{"compound": "monoclinic hafnium oxide", "space_group": "P2_1/c", "system": "H in an interstitial position next to La substituting for Hf (H_{i}–La_{Hf})", "method": "HSE06", "remark": "the host may rearrange around La_Hf–H_i(+2)", "transition level ε(2+/1+) measured from the VBM [eV]": 0.25, "transition level ε(2+/1+) measured down from the CBM [eV]": 5.44}